First-principles data

Li2Ag4Mg3Cd3F18 (P4/mbm); r2SCAN+rVV10; ρ 5.63 g/cm³; signed distance to the hull of all other phases (positive above) 16 meV per atom; E_coh per atom 4.03 eV/atom
tetragonal Zn2AlO3F (P4_1, #76); hybrid DFT (HSE06); theoretical E_g^dir 4.13 eV